Calculated properties

compound & symmetry & functional & calculated energy band gap [eV] \\
\hline
Hf4Mn3Ir & Pmmm & DFT-r2SCAN & 0.00 \\
InAlS2 & C2 & HSEsol & 1.84 \\